{"compound": "orthorhombic K3H2F (100) surface", "space_group": "Immm", "system": "5.8 Å film", "method": "LDA", "electron affinity χ [eV]": 0.6}
{"compound": "monoclinic AuScBaS3 (010) surface", "space_group": "P2_1/m", "system": "9.8 Å film", "method": "HISS", "electron affinity χ [eV]": 3.4}
{"compound": "Y2Zr2O7", "space_group": "C2/m", "system": "(010) surface, 4.7 Å film", "method": "HSE06", "electron affinity χ [eV]": 1.5}
{"compound": "rhombohedral CdCl2", "space_group": "R-3m", "system": "two-dimensional (2D) nanosheet, 3 layers", "method": "HSE06@PBE", "electron affinity χ [eV]": 3.9}